Calculated properties

Calculations on a hydrogen interstitial in GaP (overall spin moment 0 μB when the defect charge is +1, 1 μB when it is 0, metastable arrangement when it is +1) with HSE06 (remark: one charge is never the lowest (negative U)) yield a transition level above valence band (+1/0) of 1.18 eV and a transition level below conduction band (+1/0) of 1.08 eV.